Simulation summary

crystal & symmetry & theory & result \\
\hline
Sr$_3$Cu$_2$Cd$_2$P$_4$ & P-3m1, trigonal & r2SCAN meta-GGA & closest Cu–P contact distance 2.44 angstrom; closest Cd–P contact distance 2.58 angstrom; closest Sr–P contact distance 3.08 angstrom \\
CaCo5As3 & Cmcm & r2SCAN meta-GGA & closest Co–As contact distance 2.25 angstrom; NN Co–Co separation 2.34 angstrom; closest Ca–As contact distance 3.07 angstrom \\